We ran optB88-vdW//rev-vdW-DF2 on the reaction MoCp2* + O* → Mo(Cp)* + cyclo[CH(O)CHCHCHCH]* on Mo(111) (remark: the same calculation in rev-vdW-DF2 missed its lab check; only an estimate, as no saddle converged) and found that its activation energy relative to the separately adsorbed reactants is 2.09 eV.